Simulation summary

* N2H4(ads) → NH2NH(ads) + H(ads) on Mo(321) at a N(CH3)2 precoverage of 3.6 nm⁻², 1.11 nm² cell: RPBE//rev-vdW-DF2 activation barrier from the adsorbed reactant 0.59 eV, reverse activation barrier from the separately adsorbed products 1.94 eV, energy of the transition state less that on the clean surface, both relative to the gas 0.93 eV
* a-InZnO (In:Zn = 5:1), In atom (bonded to 5 O at 2.04 to 2.29 Å), defect-free, quenched sample 7: r2SCAN with semicore states (remark: such values missed their lab check, which had only other elements; a learned potential made the glass) quadrupole coupling C_Q of ¹¹⁵In 240 MHz
* polar o-HfO2 co-doped on the cation sublattice with Mg (6.25%) and Ta (12.5%), stress-free, one quasi-random Hf26Ta4Mg2O64 cell: r2SCAN+rVV10 mean Bader charge of Ta 3.04 e, mean Bader charge of Mg 1.77 e
* zinc-blende ZnO doped with 8.33% Li on the cation sublattice and compensated by 4.17% vacancies on the O sublattice, stress-free, one quasi-random Zn44Li4O46 cell: LDA (remark: not checked against measurements) energy relative to the wurtzite phase 13.7 meV per formula unit
* α-AlF3(01-12) with one added AlF3 unit, ligand transfer F* + Zn(CH3)2 → CH3* + ZnF(CH3), which hands CH3 to the added Al atom (originally bonded to 5 F), 1.92 nm² cell: r2SCAN+rVV10 length of the new C-Al bond in the product 1.91 Å
* gas-phase reaction GaH2(C2H5) + H2 → GaH3 + C2H6: transition-state theory with Eckart tunneling on ωB97M-V//ωB97X-D3(BJ) (remark: this method missed its lab check on rates) log10 of the reaction probability per collision (100 °C, high-pressure limit) -20.8, log10 of the reaction probability per collision (200 °C, high-pressure limit) -17.3, log10 of the reaction probability per collision (300 °C, high-pressure limit) -15.0, log10 of the reaction probability per collision (400 °C, high-pressure limit) -13.3
* charge-compensated Al-doped tetragonal Hf0.75Zr0.25O2 (P42/nmc) with Al on 12.5% of cation sites and vacancies on 3.12% of O sites, stress-free, one quasi-random Hf21Zr7Al4O62 cell: HSE06 on r2SCAN+rVV10 geometries (remark: not checked against measurements; the tetragonal cell is distorted, and is tetragonal only on average) highest filled level relative to the polar Pca21 phase's (aligned at the anions) 0.09 eV, lowest empty level relative to the polar Pca21 phase's (aligned at the anions) 0.24 eV
* bixbyite In2O3 (No. 206), V_In-Sn_In, on the In site with 6 O neighbours at a mean 2.18 Å and the In site with 6 O neighbours at a mean 2.19 Å, net spin 2 μB at charge +2 and 1 μB at charge +1: HISS (remark: such values missed their lab check) relaxation energy (charge +2, from the geometry of charge +1) 1.19 eV, Huang Rhys factor (charge +2, from the geometry of charge +1) 37, effective phonon energy (charge +2, along the +2/+1 configuration coordinate) 29 meV, relaxation energy (charge +1, from the geometry of charge +2) 1.26 eV, Huang Rhys factor (charge +1, from the geometry of charge +2) 36, effective phonon energy (charge +1, along the +2/+1 configuration coordinate) 32 meV
* gas-phase insertion MoH2(EtCp)2 + SiH2 → MoH(EtCp)2(SiH3): PBE0-D3(BJ)//ωB97X-D3(BJ) (remark: the same calculation in ωB97M-V missed its lab check on activation energies) transition-state enthalpy at 298 K (relative to the separated reactants, singlet path, step 2 of 2) -111.4 kJ/mol
* additional Ar atom in a-WSi2, in one cell, at the most stable site, with nearby atoms Si 2.71, Si 2.84, Si 2.91, Si 2.97, Si 3.05, Si 3.07, Si 3.14, Si 3.21, Si 3.21, Si 3.25, Si 3.31, W 3.38, W 3.44, W 3.45, W 3.49, W 3.60, W 3.70, W 3.94 Å away: r²SCAN (remark: a most stable site has a host atom moved to another place, and a lower one may have been missed; a learned potential made the glass) vibrational frequency of Ar in the fixed host (lowest of three modes) 203 cm⁻¹, vibrational frequency of Ar in the fixed host (middle of three modes) 231 cm⁻¹, vibrational frequency of Ar in the fixed host (highest of three modes) 261 cm⁻¹
* antipolar orthorhombic ZrO2 (Pbca) with 3.12% N substitution on the anion sublattice and 1.56% compensating vacancies on the O sublattice, clamped to the polar phase's (001) plane at +2% biaxial strain, in its own lowest orientation, Zr32O61N2 cell: LDA (remark: not checked against measurements) shortest edge of the pseudocubic cell 4.917 Å, middle edge of the pseudocubic cell 5.120 Å, longest edge of the pseudocubic cell 5.312 Å
* gas–solid reaction TiI4(g) + Si2Cl6(g) + 5 H2(g) -> TiSi2(s) + 6 HCl(g) + 4 HI(g): ωB97M(2) with measured sublimation enthalpies and rev-vdW-DF2's formation energy of the solid (remark: the same calculation in ωB97M-V missed its lab check) reaction enthalpy at 298 K 6.66 eV